{"formula": "tetragonal Ca4ZnAl", "sg": "P4/mmm, no. 123", "case": "(110)-oriented surface, 13.0 Å thick film", "xc": "DFT (PBEsol)", "workfunction [eV]": 3.0}
{"formula": "Ti5AlSn2", "sg": "I4/mcm", "case": "(101) surface, 11.5 Å film", "xc": "MGGAC", "workfunction [eV]": 4.0}
{"formula": "tetragonal Hf2RuSi2", "sg": "P4/mbm, no. 127", "case": "(100)-oriented surface, 12.5 Å thick film", "xc": "DFT (PBEsol)", "workfunction [eV]": 4.2}
{"formula": "monoclinic Pd2AuAg2In2", "sg": "C2/m, no. 12", "case": "(100)-oriented surface, 13.7 Å thick film", "xc": "optPBE-vdW", "workfunction [eV]": 4.4}
{"formula": "tetragonal HfTaGe", "sg": "P4/nmm, no. 129", "case": "(001)-oriented surface, 22.2 Å thick film", "xc": "optB86b-vdW", "workfunction [eV]": 3.2}
{"formula": "orthorhombic Sr2Rh3Sb4", "sg": "Fmmm, no. 69", "case": "(001)-oriented surface, 6.6 Å thick film", "xc": "hybrid DFT (HSE06)", "workfunction [eV]": 3.7}
{"formula": "hexagonal HfIrGe", "sg": "P63mc, no. 186", "case": "(11-20)-oriented surface, 10.6 Å thick film", "xc": "hybrid DFT (HSE06)", "remark": "doubtful: the cells may differ in a second way, such as a distortion that only some of them made, so their differences needn't come from the stated change", "workfunction [eV]": 4.4}
{"formula": "HfNb2C3", "sg": "P-3m1", "case": "(10-10) surface, 5.5 Å film", "xc": "DFT (r2SCAN)", "workfunction [eV]": 4.3}